[GGA-PBEsol] FeCo [#67], (010)-oriented surface, slab thickness = 7.9 Å: mean distance to the nearest neighbour = 2.378 Å, distance between the film's outermost nuclei = 6.003 Å, shortest distance between two atoms = 2.351 Å
[r²SCAN] HfSi2C3 [Imm2]: shear modulus (Hill average) = 81.55 GPa, Young's modulus (Hill average) = 214.6 GPa, Poisson's ratio (Hill average) = 0.316, longitudinal speed of sound in a polycrystal = 6.966 km/s, transverse speed of sound in a polycrystal = 3.613 km/s, elastic Debye temperature = 526.0 K
[optB86b-vdW] AlOsMoLi [#216], (110)-oriented surface, slab thickness = 10.6 Å: work function = 4.2 eV
[GGA-PBEsol] MoLaO4 [#141]: volume = 16 Å³/atom
[HISS] Co2Y2Mg3 [#65], (100)-oriented surface, slab thickness = 3.7 Å: density of states within about 0.2 eV of the Fermi level = 0.517 states/eV per atom, spin polarisation near the Fermi level = -11.57 %, largest spin moment on one atom = 1.763 μB
[DFT-LDA] Sc8C2O [#12]: density of states within about 0.4 eV of the Fermi level = 1.084 states/eV per atom
[HSE] MgC2 [#136], Ag dopant on a Mg site (Ag_Mg), sublattice concentration 1/16 (remark: doubtful: it includes the strain energy of another functional's geometry): substitution energy = 3.9 eV
[GGA-PBEsol] AlRhIrCa2 [#44]: density of states within about 0.4 eV of the Fermi level = 0.471 states/eV per atom, shear modulus (Hill average) = 40.28 GPa, Young's modulus (Hill average) = 105.4 GPa, Poisson's ratio (Hill average) = 0.309, longitudinal speed of sound in a polycrystal = 4.666 km/s, transverse speed of sound in a polycrystal = 2.455 km/s